Computed values

formula & symmetry & system & functional & remark & result \\
\hline
α-quartz SiO2 & P3221 & B on Si's site next to Hf on Si's site, in its lowest form at each charge & DD-r²SCAN & the supercell may bias an open shell's anisotropy; not checked against measurements & slope of the formation energy with tensile biaxial strain in the (001) plane (charge 0) -31 meV/%; slope of the formation energy with tensile strain under uniaxial stress along [100] (charge 0, minimum over orientations) -47 meV/%; slope of the formation energy with tensile strain under uniaxial stress along [100] (charge 0, maximum over orientations) 43 meV/% \\
monoclinic HfO2 & P2_1/c, No. 14 & niobium–nitrogen defect pair (Nb_Hf–N_O), lowest formation energy configuration for each q & HSE06 & the supercell may bias an open shell's anisotropy; not checked against measurements & slope of the formation energy with tensile biaxial strain in the (001) plane (charge -1, Fermi level at the valence band top) -40 meV/%; slope of the formation energy with tensile strain under uniaxial stress along [100] (charge -1, Fermi level at the valence band top) -48 meV/% \\
corundum (Al2O3) & - & gallium–carbon defect pair (Ga_Al–C_O), lowest formation energy configuration for each q & HSE06 & the supercell may bias an open shell's anisotropy; not checked against measurements & slope of the formation energy with tensile biaxial strain in the (001) plane (charge -1, Fermi level at the valence band top) -345 meV/%; slope of the formation energy with tensile strain under uniaxial stress along [100] (charge -1, Fermi level at the valence band top, minimum over orientations) -142 meV/%; slope of the formation energy with tensile strain under uniaxial stress along [100] (charge -1, Fermi level at the valence band top, maximum over orientations) -101 meV/% \\
rutile SnO2 & P42/mnm & Ta on Sn's site next to a vacancy of Sn, in its lowest form at each charge & r²SCAN & the supercell may bias an open shell's anisotropy; not checked against measurements & slope of the formation energy with tensile biaxial strain in the (001) plane (charge -2, Fermi level at the valence band top) -157 meV/%; slope of the formation energy with tensile strain under uniaxial stress along [100] (charge -2, Fermi level at the valence band top, minimum over orientations) -43 meV/%; slope of the formation energy with tensile strain under uniaxial stress along [100] (charge -2, Fermi level at the valence band top, maximum over orientations) -20 meV/% \\
monoclinic ZrO2 & P2_1/c, No. 14 & vacancy–yttrium defect pair (Va_O–Y_Zr), lowest formation energy configuration for each q & r²SCAN & the supercell may bias an open shell's anisotropy; not checked against measurements & slope of the formation energy with tensile biaxial strain in the (001) plane (charge 0) -46 meV/%; slope of the formation energy with tensile strain under uniaxial stress along [100] (charge 0) -32 meV/% \\
MgO & Fm-3m & N on O's site next to Sc on Mg's site, in its lowest form at each charge & DD-r²SCAN & the pair may not be bound; the supercell may bias an open shell's anisotropy; not checked against measurements & slope of the formation energy with tensile biaxial strain in the (001) plane (charge +2, Fermi level at the valence band top, minimum over orientations) -180 meV/%; slope of the formation energy with tensile biaxial strain in the (001) plane (charge +2, Fermi level at the valence band top, maximum over orientations) -171 meV/%; slope of the formation energy with tensile strain under uniaxial stress along [110] (charge +2, Fermi level at the valence band top, minimum over orientations) -84 meV/%; slope of the formation energy with tensile strain under uniaxial stress along [110] (charge +2, Fermi level at the valence band top, maximum over orientations) -80 meV/% \\